DFT results

r2SCAN+rVV10 gives BF3 adsorbed on Ru(0001) precovered with 1 ML H in fcc hollows (not dissociated, surface concentration 0.99E14 cm-2) (remark: not checked against measurements) an adsorption energy (negative if bound) of -0.26 eV.
RPBE//rev-vdW-DF2 gives Mo(110) with adsorbed cyclo-CH2CH2CH2CHCH (remark: the same calculation in rev-vdW-DF2 missed its lab check) an adsorption energy (negative if bound) of -0.56 eV and a formation energy (against CH4(g) and H2(g)) of 4.81 eV.
rev-vdW-DF2//r2SCAN+rVV10 gives Ta(NMe2)5 adsorbed on fluorinated α-Al2O3(0001), with 15.3 bridging F per nm² (not dissociated, surface concentration 0.73E14 cm-2) (remark: not checked against measurements) an adsorption energy (negative if bound) of -0.54 eV.
r2SCAN+rVV10 predicts that NMe3 adsorbed on dried amorphous SiO2, with strained, exposed Si and 1.4 free OH per nm² (not dissociated, surface concentration 0.69E14 cm-2) (remark: this method missed its lab check; one small patch, and a learned potential made the glass; the surface is metastable, as it has a lower form) has an adsorption energy (negative if bound) of -1.83 eV.
RPA+rSE@PBEsol//r2SCAN+rVV10 gives HCl adsorbate on a hydroxylated monoclinic HfO2(001) surface with a bridging OH coverage of 7.6 per nm² (not dissociated, surface concentration 0.95E14 cm-2) (remark: not checked against measurements; at best metastable, as a reacted form is lower in r2SCAN+rVV10) an adsorption energy (negative if bound) of -0.31 eV.
r2SCAN+rVV10 predicts that HfCp(NMe2)3 adsorbed on Si(100)-(2×1), with one H on each dimer atom (not dissociated, surface concentration 0.85E14 cm-2) (remark: not checked against measurements) has an adsorption energy (negative if bound) of -0.65 eV.